When CaRh2As2 in #139 is calculated with DFT (r2SCAN), the mass density is 7.28 g/cc, the E_coh is 4.58 eV per atom and the DOS(EF) is 0.51 per eV per atom. When FeAl6 (Cmcm) is measured, the density is 3.45 g/cm³ (orthorhombic). We ran DFT (r2SCAN) on FeAl6 in #63 and found that its mass density is 3.52 g/cc, its energy above the convex hull of competing phases is 1 meV/atom, its E_coh is 3.87 eV per atom and its DOS(EF) is 0.33 per eV per atom. When TlAgTeO3 in #45 is calculated with r²SCAN+rVV10, the mass density is 7.78 g/cc, the energy above the convex hull of competing phases is 44 meV/atom and the E_coh is 3.61 eV per atom. We ran DFT (r2SCAN) on Cu6GaGe in #25 and found that its mass density is 8.87 g/cc, its energy above the convex hull of competing phases is 8 meV/atom, its E_coh is 3.80 eV per atom and its DOS(EF) is 0.29 per eV per atom.